Simulation summary

β-Si3N4 (No. 176), N vacancy defect paired with C replacing Si, charge 0, spin 1/2, on the N site with 3 Si at a mean 1.73 Å, about Cs symmetry, nucleus: Si with 3 N at 1.75 to 1.77 Å, 3.28 Å from the atom with the most spin by HSE (remark: the isotropic part lacks core polarization) -> ²⁹Si isotropic hf coupling (Axx + Ayy + Azz)/3 -9.73 MHz, ²⁹Si anisotropic hyperfine parameter b (with A∥ = a + 2b) -1.37 MHz